Computed values

Formula	Symmetry	Case	Method	Average DOS within approximately ±0.2 eV of the Fermi level [states/eV per atom]
WSi	P4/nmm	(101) surface, 11.0 Å film	rev-vdW-DF2	0.353
LaIr4B4	P42/n	(001) surface, 5.9 Å film	rev-vdW-DF2	0.457